* tetragonal Ca2 N1 Sb1 Sr1 (space group P4/mmm), absolute temperature 600 K: r2SCAN lattice thermal conductivity (k_L) 2.0 W/m-K, monoisotopic lattice thermal conductivity 2.0 W/m-K, κ_lat (grain size 100 nm) 1.8 W/m-K, thermal diffusivity due to phonons 1.2 mm²/s, volumetric heat capacity at constant volume 1.65 MJ/(m³ K), anharmonic phonon linewidth as a percentage of phonon frequency (weighted by heat capacity) 5.9
* orthorhombic Bi1 Cu1 S4 Zr1 (space group Imma), absolute temperature 300 K: r2SCAN lattice thermal conductivity (k_L) 2.3 W/m-K, monoisotopic lattice thermal conductivity 2.3 W/m-K, κ_lat (grain size 100 nm) 1.4 W/m-K, thermal diffusivity due to phonons 1.3 mm²/s, volumetric heat capacity at constant volume 1.72 MJ/(m³ K), anharmonic phonon linewidth as a percentage of phonon frequency (weighted by heat capacity) 4.7
* trigonal Co1 F6 Mg1 Ni1 (space group P-31c), absolute temperature 600 K: r²SCAN+U phonon thermal conductivity along the a axis 4.2 W/m-K, b-direction phonon thermal conductivity k_ph 4.2 W/m-K, lattice thermal conductivity κ_l in the c direction 3.6 W/m-K
* monoclinic Ca3 N6 Sn1 Zr2 (space group C2/m), absolute temperature 300 K: r2SCAN lattice thermal conductivity (k_L) 8.1 W/m-K, monoisotopic lattice thermal conductivity 8.2 W/m-K, κ_lat (grain size 100 nm) 5.1 W/m-K, thermal diffusivity due to phonons 3.2 mm²/s, volumetric heat capacity at constant volume 2.51 MJ/(m³ K), anharmonic phonon linewidth as a percentage of phonon frequency (weighted by heat capacity) 2.6